First-principles data

| Formula | Case | Theory | Remark | ¹⁷O quadrupolar coupling constant C_Q [MHz] | Electric field gradient asymmetry parameter |
|---|---|---|---|---|---|
| non-crystalline InGaZnO4 | O atom (of a hydroxyl; neighbours Ga at 1.98 Å (which has 5 O), In at 2.14 Å (6 O); H at 0.988 Å; 0.99 Å from the defect) at interstitial H (charge -1; as a hydroxyl; nearest metals Ga at 2.5 Å, In at 2.6 Å, Zn at 2.8 Å, Zn at 2.9 Å and In at 3.1 Å) | DFT-r2SCAN | such values missed their lab check; a learned potential made the glass; it may ionize in a larger cell; metals trap two of the electrons, and in HSE06 such forms are almost never as stable as charge +1 | 6.00 | 0.69 |